(100)-oriented ZnTe surface (F-43m, no. 216), Te site 0.10 Å under the highest surface atom, stepped slab, 18.3 Å thick, 6.12 × 6.12 Å² cell / r2SCAN (remark: the clean faces are a reconstruction, which may need heat to form; may depend on the slab's thickness) / Bader charge -0.51 e / shortest Te-Zn distance 2.438 Å
(110)-oriented BaTiO3 surface (P4mm, no. 99), tetragonal perovskite structure, 16.8 Å slab, a cut that shares one atomic plane's atoms between the two sides, with O outermost on both sides, reconstructed in a cell of 6.96 × 6.96 Å at 107°, for the Ba atom 0.91 Å below the outermost atom / r2SCAN (remark: in r2SCAN the structure is unstable, or nearly so, even before it's strained; may depend on the slab's thickness) / Bader charge 1.61 e / shortest Ba-O distance 2.577 Å